Computed values

Calculations on the reaction H2S(g) → SH* + H* (dissociative adsorption) at the two atoms of one dimer (bare Si and bare Si) on 2×1-reconstructed Si(001), otherwise H-terminated (A = 2.36 nm² per surface cell) with transition-state theory on HSE06-D3(BJ)//r2SCAN+rVV10 with a ωB97M-V cluster correction (remark: r2SCAN+rVV10 missed its lab check on barriers) yield a log10 of the rate of crossing the barrier in s⁻¹ (from the gas at 1 Torr, per free site, 800 °C) of 4.6, a log10 of the rate of crossing the barrier in s⁻¹ (from the gas at 1 Torr, per free site, 1000 °C) of 4.3, a log10 of the rate constant of crossing the barrier in s⁻¹ (from the adsorbed state, 400 °C) of 10.7, a log10 of the rate constant of crossing the barrier in s⁻¹ (from the adsorbed state, 600 °C) of 11.0, a log10 of the rate constant of crossing the barrier in s⁻¹ (from the adsorbed state, 800 °C) of 11.1 and a log10 of the rate constant of crossing the barrier in s⁻¹ (from the adsorbed state, 1000 °C) of 11.2.